Calculated properties

amorphous-phase InGaZnO<sub>4</sub>, Ga atom (bonded to 4 O; 2.47 Å from the defect) at an O vacancy holding two H (charge +2; as one H on metal and a hydroxyl; the missing O was bonded to 1 In, 1 Ga and 1 Zn; nearest metals Zn at 1.9 Å, Ga at 2.0 Å, In at 2.5 Å, Ga at 2.7 Å and Ga at 3.1 Å) by LAK on r²SCAN geometries (remark: such values missed their lab check; a learned potential made the glass) -> quadrupole coupling C_Q of ⁷¹Ga -12.3 MHz